GGA-PBEsol run on As1 Mo1 [#109], under biaxial strain of -0.5% in the (001) plane finished: computed E_gap = 0.00 eV
GGA-PBEsol run on Cr1 Nb1 O6 Pb1 Sr1 [#216] finished: mean atomic volume = 12.1 Å³/atom
GGA-PBE run on As2 Se2 Sn1 Ti1 [#44], same cell size and shape as TiSnAs2Te2 finished: mean NN distance = 2.591 Å, mean first-shell distance ⟨R⟩ for the Se site = 3.199 Å
GGA-PBEsol run on LaTeCl [P4/nmm], -2.4% uniaxial strain along [110] finished: CBM effective mass = 0.39 m₀
GGA-PBE run on Nb1 O4 V1 [#65], under biaxial strain of +2% in the (100) plane finished: distance from vanadium to the furthest atom in its first coordination sphere = 2.099 Å, lattice strain Δd/d_0 of the (100) planes = -0.732 %
SevenNet-0 (machine-learned potential) run on Ga1 In1 Sc2 Se6 [#146], under biaxial strain of -1% in the (0001) plane finished: strain-induced change in total energy = 1.334 meV/atom, average of the two in-plane principal stresses (tension taken as positive) = -0.881 GPa
SevenNet-0 (machine-learned potential) run on Hf1 Nb2 O8 Zr1 [#115] finished: Voigt–Reuss–Hill shear modulus = 40.88 GPa, VRH Young's modulus = 112.1 GPa, elastic stiffness c11 = 264.4 GPa, elastic stiffness c12 = 189.3 GPa, elastic stiffness c13 = 66.20 GPa, elastic stiffness c33 = 196.3 GPa
TPSS run on Co2 La1 N4 Ta1 [#119], at p = 6 GPa finished: density of electronic states g(E) within roughly 0.2 eV on either side of the Fermi level = 0.615 states/eV per atom, near-E_F spin polarization = -32.43 %, maximum local spin moment = 1.802 μB
GGA-PBEsol run on O3 W1 [#221] finished: Voigt–Reuss–Hill shear modulus = 130.7 GPa, VRH Young's modulus = 333.1 GPa, total energy with respect to the P4/nmm structure = 17.02 meV/atom, ν_H = 0.275, speed of sound (longitudinal, polycrystalline) = 7.771 km/s
GGA-PBEsol run on Ge2 Hf1 Se8 Zr1 [#21], at p = 4 GPa finished: density of electronic states g(E) within roughly 0.4 eV on either side of the Fermi level = 0.542 states/eV per atom
GGA-PBEsol run on NiBe [Pm-3m] finished: theoretical density = 6.519 g/cm^3, mean NN distance = 2.238 Å, lattice parameter a = 2.584 Å, average distance from the Be site to its 8 nearest neighbors = 2.238 Å; vs lab value: density = 6.25 g/cm³ (B2), a = 2.62 Å (CsCl type, 50.2 at.% Be)
GGA-PBE run on In3 Ni1 [#221] (remark: doubtful: it includes the strain energy of another functional's geometry) finished: ΔE_f = 0.29 eV atom⁻¹